Q: What does PBEsol give for a Sn_{In}^0 center (site 2 of 7) in Ag3In7Sn2 (space group P3m1) (36 atoms per supercell, pure elements as reference)?
A: The E_form is 0.03 eV.

Task: estimate the PBEsol result for a Cd_{Ca} center in Ca2PdZn4Si3 (space group P-4m2) (1 of 8 replaced).
Answer: average DOS within approximately ±0.4 eV of the Fermi level 0.310 states/eV per atom